Computed values

Crystal  Space group  System  Functional  Result
monoclinic HfO2  P21/c  Na on Hf's site, charge -3  GGA-PBEsol  d(Na–O) to the closest O atom 2.17 Å; Na–O stretching force constant for the nearest O atom 3.0 eV/Å²; d(Na–O) for the 2nd closest O atom 2.19 Å; Na–O stretching force constant for the 2nd nearest O atom 2.6 eV/Å²; 3rd shortest Na–O interatomic distance 2.25 Å; k_stretch(Na–O) for the 3rd nearest O 1.9 eV/Å²
alpha-Ga2O3  -  Na_Ga defect, charge state -2  GGA-PBEsol  Na–O distance to the 3 nearest O neighbors 2.10 Å; spring constant along the Na–O axis for each of the 3 nearest O atoms 5.2 eV/Å²; 4th to 6th shortest Na–O interatomic distance 2.27 Å; k_stretch(Na–O) for the 4th–6th nearest O 1.7 eV/Å²
bixbyite In2O3  -  Na_In defect, In position of site symmetry C2, charge state 0  r²SCAN  Na–O distance to the 2 nearest O neighbors 2.23 Å; spring constant along the Na–O axis for each of the 2 nearest O atoms 2.7 eV/Å²; interatomic distance r(Na–O) to the 3rd through 4th closest O atoms 2.25 Å; k_stretch(Na–O) for the 3rd–4th nearest O 2.4 eV/Å²; 5th to 6th shortest Na–O interatomic distance 2.31 Å; k_stretch(Na–O) for the 5th–6th nearest O 1.6 eV/Å²
α-Al2O3  R-3c  Na_Al defect, charge state -2  HSE  Na–O distance to the 3 nearest O neighbors 2.02 Å; spring constant along the Na–O axis for each of the 3 nearest O atoms 7.6 eV/Å²; 4th to 6th shortest Na–O interatomic distance 2.21 Å; k_stretch(Na–O) for the 4th–6th nearest O 2.3 eV/Å²
wurtzite ZnO  P63mc  Na_Zn defect, charge state -1  HSE  Na–O distance to the 3 nearest O neighbors 2.17 Å; spring constant along the Na–O axis for each of the 3 nearest O atoms 3.8 eV/Å²; 4th shortest Na–O interatomic distance 2.20 Å; spring constant along the line from sodium to the 4th closest oxygen atom 3.1 eV/Å²